## AlAg (P6̄m2), Pd-for-Ag substitution (PdAg), 12.5% Pd
LDA results
density of states within about 0.4 eV of the Fermi energy: 0.239 states/eV per atom

## AlB2-type ZrB₂ (P6/mmm), neutral missing Zr atom (VZr), 24-atom cell
LDA results
density of states within about 0.4 eV of the Fermi energy: 0.194 states/eV per atom

## ordered Hf₀.₅Zr₀.₅N (P4/mmm)
revTPSS results
density of states within about 0.4 eV of the Fermi energy: 0.319 states/eV per atom
ΔH_mix relative to ZrN (Fm3̄m) and HfN (Fm3̄m): 3.922 meV/atom

## A15 Mo₃Ge (Pm3̄n)
LDA results
density of states within about 0.4 eV of the Fermi energy: 0.512 states/eV per atom

## antiperovskite PdCu₃N
r²SCAN results
density of states within about 0.4 eV of the Fermi energy: 0.118 states/eV per atom

## Ni₂KSe₂ (I4/mmm), neutral antisite Ni on the Se sublattice (NiSe), 25-atom cell
GGA-PBEsol results
remark: doubtful: the average over energy may be far from the value at the Fermi level itself, and can even change the other way
density of states within about 0.4 eV of the Fermi energy: 1.047 states/eV per atom

## Ru₂ThGe₂ (I4/mmm), Bi-for-Ge substitution (BiGe), 1 in 10
r2SCAN+SOC results
density of states within about 0.4 eV of the Fermi energy: 0.435 states/eV per atom

## AgScGe (P6̄2m), Si-for-Ge substitution (SiGe) (next to 3 Ag and 6 Sc), 1 in 9
GGA-PBEsol results
density of states within about 0.4 eV of the Fermi energy: 0.246 states/eV per atom

## MoTaS₄, P-for-S substitution (PS) (next to 1 Mo and 2 Ta) in a sheet, 12.5% P
LDA (VWN) results
density of states within about 0.4 eV of the Fermi energy: 0.573 states/eV per atom

## Sn₄GeCSi₁₀ (Pm)
GGA-PBEsol results
density of states within about 0.4 eV of the Fermi energy: 0.090 states/eV per atom

## NiAl (C2/m)
GGA-PBE results
density of states within about 0.4 eV of the Fermi energy: 0.441 states/eV per atom
direction-averaged Drude plasma frequency: 5.608 eV
ρ × λ (directional average): 9.456 10⁻¹⁶ Ω m²
mixing energy relative to Al and Ni in the Fm3̄m structure: -477.0 meV/atom

## WTiO4 (P-421m)
AM05 results
density of states within about 0.4 eV of the Fermi energy: 0.500 states/eV per atom

## Ti₂TaSe₆, freestanding sheet
GGA-PBEsol results
density of states within about 0.4 eV of the Fermi energy: 0.441 states/eV per atom

## Ta3B4 (Immm), Zr substituting for Ta (12-fold site), 1 in 15
GGA-PBEsol results
density of states within about 0.4 eV of the Fermi energy: 0.254 states/eV per atom

## Cu3Au-type AuAg₃
RPBE results
density of states within about 0.4 eV of the Fermi energy: 0.282 states/eV per atom
polycrystalline shear modulus in the Voigt-Reuss-Hill approximation: 23.95 GPa
E_VRH: 65.32 GPa
mixing energy relative to Au and Ag in the Fm3̄m structure: -43.17 meV/atom

## Zr3NbMoWN6 (Cm)
GGA-PBEsol results
density of states within about 0.4 eV of the Fermi energy: 0.379 states/eV per atom
ΔH_mix relative to Zr₃NbMo₂N₆ (Cm) and Zr₃NbW₂N₆ (Cm): 6.378 meV/atom